ordered AlAs0.8Sb0.2 [I-4m2, #119], [001] axis strained uniaxially by +1% / DFT-PBEsol / minimum optical phonon frequency ω_min at the Γ point (imaginary modes negative) 56.88 cm⁻¹ / isotropic average of the lattice thermal conductivity tensor at 300 K 32.56 W m-1 K-1 / κph(300 K) perpendicular to the c axis 38.33 W m-1 K-1 / average κL at 300 K (isotopically pure) 32.79 W m-1 K-1